potassium bifluoride (KHF2) (space group I4/mcm)
functional: LDA
calculated density: 2.672 g/cm³
nearest-neighbor distance averaged over all atoms: 1.519 angstrom
lattice constant a: 5.463 angstrom
unit-cell parameter c: 6.507 angstrom
average distance from K to its 8 nearest neighbors: 2.645 angstrom
measured: density = 2.37 g/cm³, a = 5.681, c = 6.824 Å (tetragonal)

Cd4S3Se (space group P3m1)
functional: PBEsol
calculated largest spacing between adjacent energy levels near the Fermi level: 0.682 eV
calculated electronic gap between occupied and empty levels: 0.682 eV

titanium monosilicide (TiSi), (100)-cut slab, about 10 Å thick, with aluminum in place of the outermost silicon
functional: LDA
DOS near E_F (about ±0.2 eV): 0.708 states/eV per atom

ZrTiGeSi3 (100) (space group C2), 4.3 Å thick film
functional: LDA
WF: 4.24 eV

AuCuSn2 (space group Imm2)
functional: PBE
formation energy: -0.11 eV per atom

calcium molybdate (CaMoO4), (001)-cut slab, with a thickness of about 8 Å
functional: r2SCAN
calculated bandgap energy: 3.72 eV

CoNiGeSi (001) (space group P21/m), 17.8 Å thick film
functional: optB88-vdW
remark: doubtful: it includes the strain energy of another functional's geometry
surface energy: 1.81 J/m2

Al3PAs2 (100) (space group I-4m2), 3.9 Å thick film
functional: HSE06@PBE
E_vac − E_VBM: 6.16 eV

W7Mo (space group P-4m2), Zr substituting for W (site 2 of 3), 3.57% Zr
functional: PBEsol
DOS near E_F (about ±0.4 eV): 0.465 states/eV per atom

HfVS4 (space group P2/m), two-dimensional structure, 1L
functional: PBE+D3(BJ)
formation energy: -1.15 eV per atom

WNbSe3Te (space group P3m1), neutral V_W, pure-element reservoirs, 24-atom supercell
functional: PET-OMat-S (machine-learned potential)
remark: doubtful: it includes the strain energy of another functional's geometry
formation energy E_f: 2.68 eV

W2MoN3 (space group P-6m2), (11-20) surface, 5.7 Å film
functional: PBEsol
WF: 4.49 eV

wurtzite beryllium oxide (11-20) (space group P63mc), 10.8 Å thick film
functional: r²SCAN+D4
remark: doubtful: it includes the strain energy of another functional's geometry
surface energy: 1.73 J/m2

Cd3Hg3Se2Te4 (space group P1), Au_Hg (site 1 of 3), 1 out of 6
functional: r²SCAN+D3(BJ)
calculated electronic gap between occupied and empty levels: 0.000 eV

InAlGa2Sb4 (space group Pmm2)
functional: MACE-MPA-0 (machine-learned potential)
cell volume per atom: 31.3 Å3/atom

Ge2Si (space group Imma), neutral Si_Ge (next to 2 Ge and 2 Si), 30-atom host supercell
functional: HSE06
calculated largest spacing between adjacent energy levels near the Fermi level: 1.009 eV
calculated electronic gap between occupied and empty levels: 1.009 eV